DFT results

According to TASK on r2SCAN geometries, thallium-doped Si<sub>3</sub>Ge (P-4m2) containing 3.8×10²⁰ cm⁻³ of substitutional Tl_Ge (3.12% of that sublattice) (ordered alloy, periodic array of neutral dopants, at the undoped r2SCAN lattice, no spin-orbit coupling) (remark: not checked against measurements) has an E<sub>v</sub>(doped) − E<sub>v</sub>(undoped) for the lowest sublevel of the split edge of -0.426 eV, a spectral weight of the lowest VBM-derived level of 19 %, a shift caused by doping in the second lowest of the levels split from the top of the valence band of 0.169 eV and a VBM spectral weight (second split component from the bottom) of 80 %.
According to rev-vdW-DF2, Nb on W's site beside Cl on S's site in free-standing monolayer 2H-WS2 (remark: not checked against measurements) has a formation energy when neutral (from bcc Nb, Cl2 gas, bcc W and α-S) of -0.92 eV.
At the RPBE level, interstitial B at the coincidence heterointerface joining Al-terminated θ-phase CuAl<sub>2</sub>(001) to Ta-terminated WC-structured TaN(0001) (one solute atom per 1.08 nm², matched at 3:15 surface cells, rotated by 15°, TaN strained by 0.1% and -3.7%) (remark: the same calculation in r2SCAN missed its lab check; an idealized interface, with no sites tried inside the TaN; the fracture surfaces are metastable; may depend strongly on the coverage; the conductor would break within itself first) shows a Rice-Wang embrittlement energy per solute atom, signed negative for embrittlers and positive for cohesion enhancers, solute ending up on the CuAl<sub>2</sub> fracture surface of -0.46 eV.
At the HSE06 level, a copper-on-niobium substitution in trigonal lithium niobate (with the pure elements as reservoirs) (remark: a hybrid suits this metal reservoir poorly; not checked against measurements) shows an E<sub>f</sub>(q = -4, E<sub>F</sub> = E<sub>VBM</sub>) of 21.65 eV.
At the HSE06 level, N on O's site near the interface of amorphous HfO2 on amorphous InGa3Zn2O8 (1.5 Å into the amorphous InGa3Zn2O8 from interface 1, at a site bonded to 2 Ga + 1 Hf) (remark: one site in one model; a metastable level; the glass itself may hold the carrier; a nearby site is lower; a lower state of another sort isn't counted; includes a wider rearrangement of the stack; not converged with the cell's size; an unsure charge correction; this method missed its lab check) shows a (+3/+2) charge transition level above the VBM of amorphous InGa<sub>3</sub>Zn<sub>2</sub>O<sub>8</sub> of 2.78 eV, a CTL (+3/+2) depth below the a-InGa<sub>3</sub>Zn<sub>2</sub>O<sub>8</sub> CBM of 0.08 eV, a (+3/+2) charge transition level above the VBM of amorphous HfO<sub>2</sub> of 2.26 eV and a CTL (+3/+2) depth below the a-HfO<sub>2</sub> CBM of 3.29 eV.
At the r²SCAN level, an O atom (bonded to 2 In, 1 Ga and 1 Zn; 2.96 Å from the defect) at an O vacancy with one H 3.6 Å away (charge -1; as H on metal; the missing O was bonded to 2 In, 1 Ga and 1 Zn; the metals nearest to the vacant site are Zn at 1.8 Å, In at 1.8 Å, Zn at 2.5 Å, In at 2.7 Å and In at 3.5 Å) in amorphous indium gallium zinc oxide with an atomic ratio of In:Ga:Zn = 4:1:1 (remark: not checked against measurements; a learned potential made the glass; it may ionize in a larger cell; metals trap two of the electrons, and in HSE06 such forms are almost never as stable as charge +1; without the cell's charged background, about 0.2 eV higher per unit of positive charge; with the core hole its sign may differ) shows an O 1s BE shift (initial state only) vs. mean O BE of the defect-free film of -0.22 eV and an initial-state chemical shift of the O 1s XPS binding energy from the same atom's defect-free value of -0.01 eV.
According to HSE06 on r2SCAN geometries, an O atom (bonded to 2 In and 1 Ga; 2.99 Å from the defect) at interstitial H (charge -1; as a hydroxyl; nearest metals In at 2.4 Å, In at 2.5 Å, In at 2.7 Å, In at 2.9 Å and Ga at 3.2 Å) in amorphous In-Ga-Zn oxide (In:Ga:Zn = 10:1:1) (remark: such values missed their lab check; a learned potential made the glass; it may ionize in a larger cell; metals trap two of the electrons, and in HSE06 such forms are almost never as stable as charge +1; includes a lasting rearrangement of the glass) has a ¹⁷O quadrupolar coupling constant C_Q of 5.16 MHz.
According to r2SCAN ΔSCF, La on Hf's site next to La on Zr's site in HfZrO4 (Pc) (polar orthorhombic phase, Hf and Zr in alternate (001) planes, charge 0, atom: Hf with 7 O at 2.03 to 2.31 Å, 3.6 Å from the defect) (remark: such values missed their lab check, which had only other elements; the frozen core may make Hf's shifts 10 to 20% too large) has a Hf 4f BE shift vs. pristine crystal of -0.29 eV, an initial-state contribution to the Hf 4f core-level shift relative to the perfect crystal of -0.30 eV and a final-state relaxation contribution to the Hf 4f BE shift from the perfect-lattice value of 0.01 eV.
According to r2SCAN+rVV10, the etch step (*Ge)2(*SiH)Ge• + Br2(g) → (*Ge)2(*SiH)GeBr + Br(g) (the dangling bond taking Br from Br2) on (2×1) Si<sub>0.5</sub>Ge<sub>0.5</sub>(100) with one hydrogen atom chemisorbed on each atom of the surface dimers (1.22 nm² cell) (remark: not checked against measurements; one random arrangement of the alloy; other bonds change too; without the halogen atom's spin-orbit coupling) has an E<sub>rxn</sub> (non-interacting products minus non-interacting reactants) of -1.11 eV.
According to PBEsol, a chromium-on-hafnium substitution in monoclinic hafnium oxide (charge -1, 3 unpaired electrons) has a smallest eigenvalue of the on-site force-constant matrix of Cr of 14.5 eV/Å², an on-site force constant of Cr along the intermediate principal axis of 15.8 eV/Å² and an on-site IFC of Cr (stiffest axis) of 21.2 eV/Å².
According to r2SCAN+rVV10//rev-vdW-DF2, the dissociation step *CH<sub>2</sub>C(C)CH → *CH<sub>2</sub>CC + *CH on the (110) facet of RuAl terminated by both Al and Ru (remark: the same calculation in rev-vdW-DF2 missed its lab check; the slab's lower magnetic state isn't used) has a forward barrier E<sub>a</sub>,fwd, referenced to the adsorbed reactant of 0.44 eV.
According to r2SCAN+rVV10, a gain peak (mostly the symmetric C-H stretch of CH3 bonded to Si) in the infrared difference spectrum (after less before, reacting groups only, field normal to the surface, 20 cm-1 line width) of the step O-H* + SiMe3(NMe2) → O-SiMe3* + HNMe2 on β-Si3N4(0001) with 6.0 OH and 6.0 NH per nm² (1.5 nm² cell) (remark: not checked against measurements; the product may have lower forms) has an increase in I<sub>IR</sub> per cell, reported as one line of the same peak amplitude of 2.2 km/mol.
At the PBEsol on HSE06 geometries level, a palladium-on-gallium substitution in monoclinic gallium oxide (charge 0, spin 1/2, on the Ga site with 6 O at a mean 2.00 Å, about C1 symmetry, nucleus: Ga with 6 O at 1.89 to 2.10 Å, 3.08 Å from the atom with the most spin) (remark: the isotropic part lacks core polarization) shows an A<sub>iso</sub>(⁶⁹Ga) of -20.1 MHz and a dipolar hyperfine coupling T(⁶⁹Ga) (A∥ = A<sub>iso</sub> + 2T) of 1.00 MHz.
According to PBEsol, Na/Rh(111) (single adatom) (remark: the same calculation in r2SCAN+rVV10 missed its lab check on metal adatoms) has an E<sub>ad</sub>, free-atom reference (negative for exothermic adsorption) of -2.580 eV.
At the RPBE on r2SCAN geometries level, gallium diffusing by the vacancy mechanism in rhodium aluminide (RhAl) (No. 221) (on Al's site, paired with a vacancy of Al) (remark: the same calculation in r2SCAN missed its lab check) shows an activation energy for diffusion with a frozen-in vacancy concentration of 1.84 eV.
According to PBEsol on r2SCAN+rVV10 geometries, ferroelectric orthorhombic (Pca2_1) Hf<sub>0.5</sub>Zr<sub>0.5</sub>O<sub>2</sub>(001) sandwiched between short-circuited Si-terminated CoSi<sub>2</sub>(001) electrodes (8 cation planes thick, ordered alloy, fluorite-type CoSi2 strained to fit the film, abrupt single-domain model, polarization counted from cubic fluorite, with 1 O added for each outermost cation at its top interface, polarized toward the top interface) (remark: not checked against measurements; the electrode is strained by up to 5.1%; an electrode reconstructed) has a change in electron barrier height at the top interface relative to the stoichiometric interface of -0.32 eV.
According to transition-state theory on PBEsol with r2SCAN+rVV10's prefactor, a single Mg adatom at a close-packed step of Cu(100) (remark: the same calculation in r2SCAN+rVV10 missed its lab check on barriers) has a k<sub>terrace</sub> per path for hopping (T = 25 °C) of 3.4e+07 s⁻¹, a k<sub>terrace</sub> per path for hopping (T = 100 °C) of 3.6e+08 s⁻¹, a k<sub>terrace</sub> per path for hopping (T = 250 °C) of 5.2e+09 s⁻¹ and a k<sub>terrace</sub> per path for hopping (T = 400 °C) of 2.3e+10 s⁻¹.
At the r²SCAN level, a Mo atom (bonded to 1 C at 2.18 Å, 1 O at 2.47 Å and 6 Mo at 2.54 to 3.19 Å; bonded to the added C; in the electrode's outer plane) at interstitial C (in the electrode's outer plane) in a stack of sandwich of non-crystalline Al<sub>2</sub>O<sub>3</sub> between molybdenum (110) slabs enriched in oxygen by 6.2 atoms per nm² (remark: one small model of the interface; the stack has a lower, rebuilt form; includes a wider rearrangement of the stack) shows a Mo Bader charge (ground state) of 0.40 e.
According to PBEsol ΔSCF on r2SCAN geometries, an arsenic–magnesium defect pair (As<sub>Si</sub>–Mg<sub>Si</sub>) in 4H-silicon carbide (4H polytype, charge -1, on the Si site with 4 C at 1.88 to 1.89 Å, atom: Mg with 4 C at 2.07 to 2.09 Å, part of the defect) (remark: such values missed their lab check, which had only other elements; the frozen core may make Mg's shifts 10 to 20% too large) has a Mg 2p core-level binding energy shift relative to substitutional Mg on the Si site in charge state -2 of 0.40 eV.
At the r2SCAN+rVV10//rev-vdW-DF2 level, CH<sub>3</sub>CH<sub>2</sub>I adsorbed on the Ru(0001) surface precovered with 4.9 × 10^14 C<sub>2</sub>H<sub>5</sub>/cm² (1.02 nm² cell) (remark: the same calculation in rev-vdW-DF2 missed its lab check on clean surfaces; the layer has a lower arrangement that the search missed; the search may have missed a lower arrangement of the layer) shows an energy of adsorption (negative = exothermic) of -1.03 eV and a change in adsorption energy relative to the clean surface (positive = weaker binding) of 0.61 eV.
At the RPBE//r2SCAN+rVV10 level, the etch step *Al + *OH + HCl(g) + H2O(g) → *Al-Cl + H2O(g) + H2O(g) (HCl turning OH into H2O, with H2O as the proton's relay) on amorphous Al<sub>2</sub>O<sub>3</sub> surface with 7.2 OH nm⁻² (1.11 nm² cell) (remark: not checked against measurements; a barrierless path may exist; a higher saddle may lie on the way; one patch of a glass that a learned potential made; other bonds change too; the saddle covers only a later part of the step; the saddle may be that of another motion; the surface is metastable, as it has a lower form) shows a ΔE‡ relative to the adsorbed state of 0.17 eV.
According to PBEsol, the band of the O-H stretch of weakly hydrogen-bonded OH bonded to Si (one mode per cell) at the reacting site after the step Zn-O-H* + Hf(NMe2)4 → Zn-O-Hf(NMe2)3* + HNMe2 (earlier: ZnMe2 binds at O-H and loses Me as CH4, then H2O replaces the grafted group's Me with OH, releasing CH4) on low-cristobalite SiO<sub>2</sub>(101) (single-silanol coverage: 4.9 nm⁻²) (1.6 nm² cell) (remark: such values missed their lab check in r2SCAN+rVV10; the product may have lower forms) has an ω<sub>harm</sub> of 3379 cm⁻¹.
At the rev-vdW-DF2 on r2SCAN+rVV10 geometries level, the reaction Si-O + H2 → Si-H + H-O of one molecule with one Si-O bond in a-Zn<sub>2</sub>SiO<sub>4</sub> (at one 1.6 Å bond picked for a low transition state, with the attacked Si bonded to 4 O, and the leaving O to 1 Si and 1 Zn at an angle of 109° to the bond) (remark: not checked against measurements; a learned potential made the glass; the search is unsure in glasses with a metal) shows a pre-reactive complex energy relative to the separated reactants (free molecule and empty glass) of 0.12 eV.
According to HSE06 on r2SCAN geometries, a Zn atom (bonded to 4 O; 3.31 Å from the defect) at an O vacancy holding one H (charge +1; as H on metal; the missing O was bonded to 1 In and 3 Zn; nearest metals Zn at 1.8 Å, Zn at 2.0 Å, In at 2.4 Å, Zn at 2.5 Å and Zn at 3.0 Å) in amorphous indium zinc oxide with an atomic In:Zn ratio of 1:3 (remark: such values missed their lab check; a learned potential made the glass) has a ⁶⁷Zn quadrupole coupling C_Q (eQV_zz/h) of 17.8 MHz.